## monoclinic Zn$_{2}$SnSe$_{3}$S (#8)
r2SCAN meta-GGA results
CBM effective mass: 0.20 m₀